FeCoPd4Ni10 (C2/m)
functional: HSE12s
DOS near E_F (about ±0.4 eV): 0.246 states/eV per atom
spin polarisation in the vicinity of the Fermi level: -22.08 %
maximum local spin moment: 3.400 μ_B

NiVO4 (C2/m), -1.5% uniaxial strain along [010]
functional: DFT-PBEsol
DOS near E_F (about ±0.4 eV): 0.364 states/eV per atom
spin polarisation in the vicinity of the Fermi level: 30.13 %
maximum local spin moment: 0.415 μ_B

C8H6N2O2Te4 (P-1)
functional: EV93
DOS near E_F (about ±0.4 eV): 0.095 states/eV per atom

V11Mo (Immm), +1.5% uniaxial strain along [010]
functional: r2SCAN+SOC
DOS near E_F (about ±0.4 eV): 1.485 states/eV per atom

TaCoIrAl5 (P2), P2 order
functional: DFT-PBEsol
DOS near E_F (about ±0.4 eV): 0.525 states/eV per atom
E − E(Pmm2 ordering): 41.78 meV/atom

FeNi7B4 (Cmm2), +1.5% shear strain between [001] and [010]
functional: DFT (r2SCAN)
DOS near E_F (about ±0.4 eV): 0.625 states/eV per atom
spin polarisation in the vicinity of the Fermi level: -17.62 %
maximum local spin moment: 2.426 μ_B

V3S2Te4 (P3m1), spins alternating (11-20) planes
functional: r2SCAN+rVV10
DOS near E_F (about ±0.4 eV): 0.699 states/eV per atom
maximum local spin moment: 1.084 μ_B

SnMo3SSe7 (P3m1)
functional: hybrid DFT (HSE06)
DOS near E_F (about ±0.4 eV): 0.171 states/eV per atom

Mn2Co3GaS8 (R-3m)
functional: rev-vdW-DF2
remark: not the ground state
DOS near E_F (about ±0.4 eV): 0.476 states/eV per atom
spin polarisation in the vicinity of the Fermi level: -8.24 %
maximum local spin moment: 3.636 μ_B

Zr4Pt7Ge6 (Im-3m), at 5 GPa
functional: DFT-PBEsol
DOS near E_F (about ±0.4 eV): 0.719 states/eV per atom

CrPd6In (P4/mmm), +1.5% uniaxial strain along [100], other dimensions held
functional: DFT-PBEsol
DOS near E_F (about ±0.4 eV): 0.925 states/eV per atom
maximum local spin moment: 2.809 μ_B
total energy per atom referenced to zero strain: 2.243 meV/atom
σ (uniaxial, tension positive): 3.245 GPa

LiNbIrAl (P-42m), +1.6% biaxial strain in the (100) plane, other dimensions held
functional: r2SCAN+SOC
DOS near E_F (about ±0.4 eV): 0.193 states/eV per atom

Cu2CoS3 (Pmmn)
functional: DFT (LDA)
DOS near E_F (about ±0.4 eV): 0.718 states/eV per atom

PtBr2 (Pa-3)
functional: DFT (r2SCAN)
DOS near E_F (about ±0.4 eV): 0.508 states/eV per atom

PtSbS (P2_13), at 6 GPa
functional: DFT (LDA)
DOS near E_F (about ±0.4 eV): 0.411 states/eV per atom

Nb2SSeTe2 (P3m1), +1% biaxial strain in the (0001) plane
functional: rVV10
DOS near E_F (about ±0.4 eV): 0.779 states/eV per atom
total energy per atom referenced to zero strain: 2.324 meV/atom
average in-plane normal stress (+ tensile, − compressive): 1.413 GPa

Ag2SnSiTe4 (Ama2)
functional: DFT-PBEsol
DOS near E_F (about ±0.4 eV): 0.214 states/eV per atom
E − E(Fmm2 ordering): 79.50 meV/atom

Ga2AlNAs2 (P3m1), on the lattice of Ga2AlNP2
functional: hybrid DFT (HSE06)
DOS near E_F (about ±0.4 eV): 0.046 states/eV per atom

BaSrRu2O6 (P6_3/mmc)
functional: rMS-RPBEl
DOS near E_F (about ±0.4 eV): 0.573 states/eV per atom

VPt4Se8Te2 (P3m1)
functional: optPBE-vdW
DOS near E_F (about ±0.4 eV): 0.383 states/eV per atom
spin polarisation in the vicinity of the Fermi level: 39.00 %
maximum local spin moment: 1.530 μ_B

Ti2TaSn (P4_2/mmc)
functional: TM
DOS near E_F (about ±0.4 eV): 1.390 states/eV per atom

Pb4Si7C (P3m1)
functional: MGGAC
DOS near E_F (about ±0.4 eV): 0.147 states/eV per atom

Pb3MgHg2Te6 (Cmmm), at 4 GPa
functional: DFT (r2SCAN)
DOS near E_F (about ±0.4 eV): 0.249 states/eV per atom

Hf3Ti2Se9Te (P3m1)
functional: rev-vdW-DF2
remark: doubtful: the average over energy may be far from the value at the Fermi level itself, and can even change the other way
DOS near E_F (about ±0.4 eV): 0.270 states/eV per atom